formula, space group, case, method, remark, result, experiment
CuRh3 (100), "I4/mmm, #139", 9.3 Å thick, optB88-vdW, -, vacuum work function 5.3 eV, -
CuAu5 (110), "P4/mmm, #123", 8.1 Å thick, AM05, -, specific surface energy 1.4 J/m^2, -
cubic barium disilicide (001), -, 8.3 Å thick, hybrid DFT (HSE06), -, vacuum work function 3.1 eV, -
Zr3Y4O12 (10-11), "R-3, #148", 9.6 Å thick, DFT (LDA), -, ionization energy 5.7 eV, -
lautite (CuAsS), -, "(110) surface, 5.3 Å thick", hybrid DFT (HSE06), -, theoretical VBM–CBM gap 0.9 eV, -
SrSb2Se4, "Fdd2, #43", "neutral antimony on the strontium site, 28-atom supercell", DFT (r2SCAN), -, mean radial shift ⟨Δr⟩ of the defect's first neighbours (negative if inward) -0.047 Å; maximum host-atom displacement 0.321 Å, -
MnAsSe, P21/c, -, DFT (r2SCAN), -, N(E) within ~0.4 eV of EF 0.510 states/eV per atom; spin polarization near the Fermi level -45.68 %; maximum spin magnetic moment on a single atom 1.635 μ_B, -
AlGa8Ni6 (0001), "R-3, #148", 9.7 Å thick, MACE-MPA-0 (machine-learned potential), -, specific surface energy 1.3 J/m^2, -
magnesium germanide (Mg2Ge), "P-62m, #189", "(10-10) surface, 12.3 Å thick", DFT (r2SCAN), -, ⟨dNN⟩ 2.705 Å; film thickness measured between the outermost atomic centers 10.62 Å; separation of the closest pair of atoms 2.587 Å, -
AlGaInSb3, "Cm, #8", "neutral gallium on the indium site, 36-atom supercell", GW (G₀W₀@r2SCAN), -, theoretical largest energy gap near the Fermi level 0.950 eV; theoretical energy gap between occupied and unoccupied states 0.950 eV, -
Fe4Sc2SiGeC2, "Amm2, #38", -, hybrid DFT (HSE06), -, theoretical VBM–CBM gap 0.0 eV, -
GaRuMg2, "P63/mmc, #194", -, AM05, -, N(E) within ~0.4 eV of EF 0.536 states/eV per atom, -
GaB4P4Sb, "I-4, #82", "carbon atom occupying a phosphorus lattice site, 1 out of 16", hybrid DFT (HSE06), doubtful: it includes the strain energy of another functional's geometry, substitutional energy 2.8 eV, -
TaWVC3 (11-20), "P3m1, #156", 6.1 Å thick, HISS+SOC, -, vacuum work function 4.5 eV, -
Ni4WNb3Ge4, "Pm, #6", -, DFT (r2SCAN), -, mean interatomic distance between niobium and its 16 nearest neighbouring atoms 2.944 Å; mean interatomic distance between tungsten and its 16 nearest neighbouring atoms 2.932 Å, -
CuBC4N4, P-43m, "F substituting for C, 1 in 16", hybrid DFT (HSE06), doubtful: this method may have relaxed the cell to another structure than the given one, theoretical largest energy gap near the Fermi level 1.747 eV; theoretical energy gap between occupied and unoccupied states 1.747 eV; maximum spin magnetic moment on a single atom 0.836 μ_B, -
Co3Ni, I4/mmm, "Ga substituting for Co (site 2 of 2), 1 in 24", PBEsol+DMFT, -, largest long-lived d-shell local moment in the paramagnetic state 0.971 μ_B; maximum instantaneous local moment of a d shell 1.667 μ_B, -
Na2LaReN4, C2, -, r2SCAN0, -, median of the energy distribution of optical transitions 7.127 eV, -
rutile-type silica (100), -, 10.5 Å thick, HSE06@PBE, -, E_vac − E_CBM 3.2 eV, SiO2 (amorphous): electron affinity 0.9 eV (298 K)
Ga3In2As3Sb2, "Cm, #8", -, PET-OMat-S (machine-learned potential), -, formation enthalpy -0.2 eV atom⁻¹, -
Sc2MgB6, -, "(10-10) thin film, film thickness ca. 14 Å, Miller–Bravais indices {11-20} in the underlying hexagonal lattice", hybrid DFT (HSE06), -, N(E) within ~0.2 eV of EF 0.164 states/eV per atom, -
FeCdGe2O6, "C2/c, #15", -, PBEsol+DMFT, -, largest long-lived d-shell local moment in the paramagnetic state 3.854 μ_B; maximum instantaneous local moment of a d shell 3.874 μ_B, -
NiPdCo4Fe6, "P4mm, #99", -, DFT (LDA), -, N(E) within ~0.4 eV of EF 1.000 states/eV per atom; spin polarization near the Fermi level -62.38 %; maximum spin magnetic moment on a single atom 2.838 μ_B, -
Ga3PtRu2, "P4/mmm, #123", -, PET-OMAD-S (machine-learned potential), -, formation enthalpy -0.4 eV atom⁻¹, -